- Sn<sub>4</sub>SSe<sub>2</sub>Te in P4/mmm, on the lattice of Ge4SSe2Te: r2SCAN meta-GGA mean nearest-neighbour (NN) spacing 2.776 Å, Sn-site bond length averaged over the 6 nearest neighbours 2.836 Å
- Ti<sub>2</sub>TaAl<sub>3</sub> in Cmmm, -3.6% uniaxial strain along [100], other dimensions held: r2SCAN meta-GGA mean nearest-neighbour (NN) spacing 2.760 Å, minimum first-shell coordination distance d<sub>min</sub> of Ta 2.764 Å, distance from tantalum to the furthest atom in its first coordination sphere 2.856 Å